Simulation summary

Task: estimate the r²SCAN+rVV10 result for tetragonal CeBiNSe2 (P4/nmm).
Answer: density ρ 7.25 g/cc, energy above the convex hull of competing phases 28 meV/atom and energy of cohesion 4.58 eV per atom

Q: What does r²SCAN give for Ar3Rb2K4Te3 (I4/mmm)?
A: The density ρ is 3.04 g/cc, the energy above the convex hull of competing phases is 33 meV/atom and the energy of cohesion is 1.88 eV per atom.

Task: estimate the r²SCAN result for rhombohedral dysprosium scandium sulfide DyScS3 (R32).
Answer: density ρ 4.34 g/cc and energy above the convex hull of competing phases 45 meV/atom

Task: estimate the r²SCAN result for BaSr3O4 (Pm-3m).
Answer: density ρ 5.26 g/cc, energy above the convex hull of competing phases 43 meV/atom and energy of cohesion 5.23 eV per atom

Q: What does r²SCAN+U give for Cu2Fe3O5 (C2/m)?
A: The density ρ is 5.57 g/cc, the energy above the convex hull of competing phases is 91 meV/atom and the total density of states (TDOS) at EF is 0.18 per eV per atom.

Q: What does r²SCAN+U+rVV10 give for trigonal titanium vanadium chloride TiV2Cl6 (P-31c)?
A: The density ρ is 3.03 g/cc and the energy above the convex hull of competing phases is 63 meV/atom.

Q: What does r²SCAN+rVV10 give for tetragonal Pb2InBr4Cl (I4/mcm)?
A: The density ρ is 6.18 g/cc, the energy above the convex hull of competing phases is 7 meV/atom and the energy of cohesion is 3.07 eV per atom.

Task: estimate the r²SCAN+U result for CsFeW2O8 (P-3m1).
Answer: density ρ 4.94 g/cc and energy above the convex hull of competing phases 50 meV/atom

Measurements on PbHfS3 (Pnma) find a density of 6.84 g/cm³ (orthorhombic, X-ray density).
Task: estimate the LDA result for PbHfS3 (Pnma).
Answer: density ρ 7.25 g/cc

Q: What does r²SCAN+rVV10 give for PbFe2Se4 (I4/m)?
A: The density ρ is 6.12 g/cc and the energy of cohesion is 3.77 eV per atom.

Task: estimate the r²SCAN result for La2Au2Sn (P4/mbm).
Answer: density ρ 9.83 g/cc, energy above the convex hull of competing phases 8 meV/atom, energy of cohesion 4.52 eV per atom and total density of states (TDOS) at EF 0.50 per eV per atom

In the lab, HgBr2 (Cmc21) shows a density of 6.05 g/cm³ (298 K).
Q: What does rev-vdW-DF2 give for orthorhombic mercury bromide HgBr2 (Cmc21)?
A: The density ρ is 6.18 g/cc and the energy above the convex hull of competing phases is -103 meV/atom.

Task: estimate the r²SCAN result for K2Ba2OTe2 (I4/mmm).
Answer: density ρ 4.34 g/cc, energy above the convex hull of competing phases 87 meV/atom and energy of cohesion 3.74 eV per atom

Task: estimate the r²SCAN+U result for cubic mercury molybdenum fluoride HgMo2F6 (Fm-3m).
Answer: density ρ 5.75 g/cc and energy above the convex hull of competing phases 146 meV/atom

Q: What does r²SCAN+rVV10 give for monoclinic K4Ru2H7P4O18 (P21/c)?
A: The density ρ is 3.08 g/cc, the energy above the convex hull of competing phases is 15 meV/atom and the energy of cohesion is 4.72 eV per atom.

Measurements on Rb2MoO4 (C2/m) find a density of 3.85 g/cm³.
Q: What does PBE give for monoclinic rubidium molybdenum oxide Rb2MoO4 (C2/m)?
A: The density ρ is 3.67 g/cc, the energy above the convex hull of competing phases is -175 meV/atom and the energy of cohesion is 5.04 eV per atom.

Task: estimate the r²SCAN result for hexagonal Rh3Sn intermetallic (P63/mmc).
Answer: density ρ 11.74 g/cc, energy above the convex hull of competing phases 12 meV/atom, energy of cohesion 5.16 eV per atom and total density of states (TDOS) at EF 0.79 per eV per atom

Q: What does r²SCAN give for tetragonal Hf4Os3Ir intermetallic (I4/mmm)?
A: The density ρ is 17.89 g/cc, the energy above the convex hull of competing phases is 44 meV/atom, the energy of cohesion is 7.92 eV per atom and the total density of states (TDOS) at EF is 0.45 per eV per atom.

Q: What does r²SCAN+U give for tetragonal VBO4 (I-4) (without spin polarization)?
A: The density ρ is 2.50 g/cc.

Task: estimate the r²SCAN result for hexagonal niobium rhodium carbide Nb2RhC (P63/mmc).
Answer: density ρ 8.97 g/cc, energy above the convex hull of competing phases 107 meV/atom and total density of states (TDOS) at EF 0.67 per eV per atom

Q: What does r²SCAN+U give for cubic cadmium cobalt oxide Cd2CoO4 (Fd-3m)?
A: The density ρ is 6.52 g/cc and the energy above the convex hull of competing phases is 149 meV/atom.

Experiment gives K3CoF6 (Fm-3m) a density of 3.11 g/cm³ (cubic).
Q: What does PBE+U give for cubic potassium cobalt fluoride K3CoF6 (Fm-3m)?
A: The density ρ is 2.90 g/cc.

Q: What does r²SCAN give for hexagonal Mn4NiBi4 intermetallic (P63/mmc)?
A: The density ρ is 9.34 g/cc, the energy above the convex hull of competing phases is 116 meV/atom, the energy of cohesion is 2.95 eV per atom and the total density of states (TDOS) at EF is 0.52 per eV per atom.

Q: What does r²SCAN give for tetragonal thallium silver gold telluride Tl2AgAuTe4 (I-4)?
A: The density ρ is 7.26 g/cc, the energy above the convex hull of competing phases is 65 meV/atom, the energy of cohesion is 2.58 eV per atom and the total density of states (TDOS) at EF is 0.029 per eV per atom.